compound	space group	case	functional	remark	result
am-In2O3	-	O atom (neighbours In at 2.03 Å (which has 6 O), In at 2.06 Å (5 O), In at 2.11 Å (6 O)), defect-free, melt-quenched sample 3, broadened by 1 eV, energy scale aligned to the experimental peak of ZnO	r2SCAN with a full core hole	such values missed their lab check; a learned potential made the glass	O K-edge onset energy (σ = 0.25 Mb) 531.18 eV; E_centroid (O K-edge XAS, 528–548 eV) 538.30 eV; O K-edge NEXAFS peak position (1st of 2) 533.0 eV; O K-edge photoabsorption peak location (no. 2 of 2) 539.0 eV
supported Ni_6 cluster on bare α-Al2O3(0001)	-	lowest-energy flat-lying configuration	r2SCAN+rVV10	the flat form isn't level	shortest Ni-Ni bond length in the cluster 2.31 angstrom; nearest-neighbor distance to a surface O atom 1.97 angstrom; overall charge state of the cluster from Bader charge analysis -0.11 e; net Hirshfeld spin moment of the cluster 6.0 Bohr magnetons; adhesion energy relative to the free cluster frozen in its supported geometry (positive = bound) 7.91 eV
B-Ta2O5	C2/c	La on Ta's site	DD-RSH-CAM	-	La–O nearest-neighbour bond length for charge 0 2.24 angstrom; off-center displacement of La (charge state 0) 0.44 angstrom; La–O nearest-neighbour bond length for charge -2 2.19 angstrom; off-center displacement of La (charge state -2) 0.25 angstrom
amorphous In-Ga-Zn oxide (In:Ga:Zn = 2:1:3)	-	O atom (bonded to 1 In, 1 Ga and 1 Zn at 1.83 to 2.08 Å), defect-free, quenched sample 1	r2SCAN with semicore states	such values missed their lab check; a learned potential made the glass	¹⁷O quadrupole coupling constant (C_Q) 5.22 MHz
single hafnium atom substituted into the rhodium lattice 1.2 Å beneath the (110) face	-	-	RPBE on rescaled rev-vdW-DF2 geometries	the same calculation in rev-vdW-DF2 missed its lab check on pure metals	reaction energy ΔE for host + Hf(s) → Hf-substituted host + Rh(s) -2.78 eV; segregation energy E_seg with respect to the same type of site at a depth of 5.2 Å (negative if this site is favoured) -0.33 eV
β-Si3N4	P63/m	interstitial H next to interstitial H, in its lowest form at each charge	DD-r2SCAN	the pair may not be bound; not checked against measurements	lowest eigenvalue of the elastic dipole tensor in charge state -2, with the Fermi level at the VBM (positive for lattice expansion) 5.9 eV; middle eigenvalue of the elastic dipole tensor, charge state -2, EF at the valence band maximum (positive for lattice expansion) 13.8 eV; highest principal component of the elastic dipole tensor, P_max (charge state -2, Fermi level at the valence band maximum, positive for expansion of the host) 19.3 eV
the gas-phase dissociative electron attachment e⁻ + SiF3(SMe) → SiF2(SMe) + F⁻	-	-	PBE0-D3(BJ)//ωB97X-D3(BJ)	not checked against measurements	thermodynamic energy threshold E_thr at 0 K 3.36 eV
Si(100)-(2×1):H with H–Si–Si–H dimers	-	adsorbed product of the step Si-H* + AlMe2(OiPr) → Si-AlMe(OiPr)* + CH4, coverage = 0.85/nm2	r2SCAN on r2SCAN+rVV10 geometries	the product may have lower forms	ΔVL on adsorption with respect to the adsorbate-free substrate -0.05 eV
InGaZnO4 in a low-density amorphous state at 4.75 g/cm³	-	In atom (bonded to 5 O at 2.08 to 2.27 Å), no defects, quench #8	LAK on r2SCAN geometries	such values missed their lab check, which had only other elements; a learned potential made the glass	¹¹⁵In quadrupolar coupling constant C_Q -153 MHz
Ti(CH3CH(CH3)O)(NH2)/TiN(100) (N/Ti-terminated)	-	-	rev-vdW-DF2	-	carbon–oxygen bond length in the adsorbate 1.42 angstrom; titanium–nitrogen bond length in the adsorbate 2.03 angstrom
In-Ga-Zn oxide (amorphous, 3:1:2 metal atomic ratio)	-	Zn atom (bonded to 4 O; 3.31 Å from the defect) at an O vacancy holding one H (charge -1; as H on metal; the missing O was bonded to 3 In; nearest metals In at 1.5 Å, In at 2.2 Å, Ga at 2.5 Å, In at 2.7 Å and In at 3.5 Å)	HSE06 on r2SCAN geometries	such values missed their lab check; a learned potential made the glass; it may ionize in a larger cell; metals trap two of the electrons, and in HSE06 such forms are almost never as stable as charge +1; includes a lasting rearrangement of the glass	C_Q (e²qQ/h) of ⁶⁷Zn -29.3 MHz
thermal ALD of RuAl on Al-terminated RuAl(100) from [RuCl2(CO)3]2, then Al(N(CH3)2)3, then H2	-	doses: 10 Pa for 2 s then 100 Pa for 10 s then 100 Pa for 10 s, with 5 s purges	a mean-field microkinetic model on rev-vdW-DF2 (worse than guessing on published processes)	this model missed its lab check; growth from the precursor alone may be false; the model has no sink for the precursor's carbon, so any that stays limits growth; the cycles deposit an excess of the co-reactant's metal, off the film's composition, with solid C favoured; the co-reactant alone keeps depositing its own metal	net Al deposition per ALD cycle at 400 °C 560 atoms/nm²; net Ru deposition per ALD cycle at 400 °C 0.28 atoms/nm²
gas-phase dissociative electron attachment e⁻ + GeMe2Br → GeMe2 + Br⁻	-	-	PBE0-D3(BJ)//ωB97X-D3(BJ)	not checked against measurements; a structure keeps a stray imaginary mode	thermodynamic energy threshold E_thr at 0 K -0.55 eV
crystalline Si3Ge (P-4m2) with 7.5×10²⁰ cm⁻³ of Sb impurities at 2.08% Si-site occupancy	-	ordered alloy, periodic array of neutral dopants, site beside 2 Si and 2 Ge, at the undoped r2SCAN lattice, site symmetry mm2, no spin-orbit coupling	LAK on r2SCAN geometries	not checked against measurements; another form is close in energy, and other methods may prefer it	rms electron–impurity matrix element times supercell volume at momentum transfer 0.57 Å⁻¹, 0.21 eV from the band edge 6 eV Å³
the reaction TaCp(CO)4* + H* → Ta(CO)4* + CpH* on Si-terminated TaSi2(10-12)	-	-	harmonic transition-state theory on rev-vdW-DF2	this method missed its lab check on barriers; the surface itself rearranges; a lower path, on which other bonds change too, may exist; DFT didn't follow the whole path	200 °C forward rate constant per site at unit coverages, log10(k/s⁻¹) -3.2; 300 °C forward rate constant per site at unit coverages, log10(k/s⁻¹) -0.3; 400 °C forward rate constant per site at unit coverages, log10(k/s⁻¹) 1.8; common logarithm of the rate constant of the back reaction in s⁻¹ per site, at 300 °C and unit coverages -6.3
gaseous Ru(allyl)2(CO)2	-	name: bis(allyl)dicarbonylruthenium	binary-encounter-Bethe (BEB) theory on Hartree-Fock orbitals with an ωB97M-V threshold	not checked against measurements; Hartree-Fock's electronic state may differ from DFT's	total EI cross section (70 eV) 24.3 Å²; total EI cross section (100 eV) 24.1 Å²; total EI cross section (200 eV) 19.7 Å²; total EI cross section (500 eV) 11.8 Å²; total EI cross section (1000 eV) 7.24 Å²